Calculations on Ba6MoWO12 in R-3 with TPSSh (remark: doubtful: it includes the strain energy of another functional's geometry) yield an energy of mixing from Ba3MoO6 and Ba3WO6 in the R-3 structure of 1.006 meV/atom.